Calculated properties

(1 1 0)-oriented In4NiSr surface (Cmcm), 4.3 Å thick film by SOGGA → work function φ 3.6 eV
WMo9Ge4Si2 (P1) by PBEsol → electronic density of states near the Fermi level (within about 0.4 eV) 0.643 states/eV per atom
S3Sn2, V(Sn)^{×} (6-fold site) in a sheet, simulation box of 30 atoms by PBEsol+D3(BJ) (remark: doubtful) → ionisation energy 5.6 eV
(10-11)-oriented mu-Ni7Ta6 surface, 4.1 Å thick film by HSE06 → work function φ 4.1 eV